First-principles data

When ZrCl4 adsorbed on a full inhibitor layer of butanethiol (bound by BuSH + OH* → C4H9S* + H2O; 3.3 per nm²), less one molecule per cell, on amorphous HfO₂ surface bearing 6.7 OH groups per nm² (cell footprint 1.19 nm²) is calculated with transition-state theory on ωB97M-V//r²SCAN+rVV10 (remark: not checked against measurements; one patch of a glass that a learned potential made; with estimated vibrations), the Arrhenius activation energy for molecular desorption (250 °C) is 1.81 eV, the log10(k_des/s⁻¹) for molecular desorption at 150 °C is -2.5, the log10(k_des/s⁻¹) for molecular desorption at 250 °C is 1.6 and the log10(k_des/s⁻¹) for molecular desorption at 350 °C is 4.4.
When dicobalt hexacarbonyl tert-butylacetylene adsorbed on a full inhibitor layer of aniline (bound by aniline → C6H6N* + ½ H2; 1.9 per nm²) on clean Ru(0001) (cell footprint 1.57 nm²) is calculated with r²SCAN+rVV10 (remark: not checked against measurements), the E_ads of the molecule (negative = bound) is -1.17 eV.
When dicobalt hexacarbonyl tert-butylacetylene adsorbed on a full inhibitor layer of aniline (bound by aniline → C6H6N* + ½ H2; 5.4 per nm²) on clean Cu(111) (cell footprint 1.48 nm²) is calculated with r²SCAN+rVV10, the nearest molecule-to-inhibitor H-H distance is 2.13 Å, the Co height of the precursor above the pristine layer's top heavy atom is 3.9 Å and the net Bader charge of the adsorbed molecule is -0.02 e.
We ran rev-vdW-DF2//r²SCAN+rVV10 on bis(hexafluoroacetylacetonato)copper adsorbed on amorphous SiO₂ surface bearing 4.1 OH groups per nm² (cell footprint 2.90 nm²) (remark: not checked against measurements; one patch of a glass that a learned potential made; the slab has a lower form) and found that its E_ads of the molecule (negative = bound) is -1.10 eV.
When the reaction Ru(tmm)(CO)3 → C7H5O3Ru* + H* (by C-H scission; Ru(tmm)(CO)3 = tricarbonyl(trimethylenemethane)ruthenium) at a full inhibitor layer of pyridine (bound by pyridine → C5H4N* + ½ H2; 4.7 per nm²), less one molecule per cell, on bare W(110) (1.48 nm² cell) is calculated with r²SCAN+rVV10 (remark: not checked against measurements; the inhibitors move aside, over an unknown barrier; the top may be a constrained point on the way into the layer), the E_TS relative to the separated reactants is -0.05 eV, the E_TS − E_IS, with the adsorbed state as initial state (IS) is 0.80 eV and the transition-state energy difference between the inhibited and uninhibited surfaces (inhibited − uninhibited, each at its best site) is 5.73 eV.
We ran transition-state theory on r²SCAN+rVV10 on the reaction [C4H7O2]* + MoO2Cl2 → Cl* + [C4H7O2]MoO2Cl* at a full inhibitor layer of butanoic acid (bound by nPrCOOH → C4H7O2* + ½ H2; 5.6 per nm²) on pristine (100) surface of TiN (1.78 nm² supercell, gas pressure 10 Pa) (remark: not checked against measurements; from a constrained structure, not a true saddle; the adsorbed precursor is ionized, so this holds only at about one per cell; the constraint may raise the top; with estimated vibrations) and found that its Arrhenius activation energy at 400 °C, relative to the adsorbed state is 1.75 eV, its log10 A (s⁻¹), reaction from the adsorbed state, 400 °C is 10.5, its log10 of the first-order rate constant for reaction of the adsorbed species, in s⁻¹, at 400 °C is -2.5 and its log10 of forward reaction events per site per second at 400 °C, disregarding the reverse reaction is -10.0.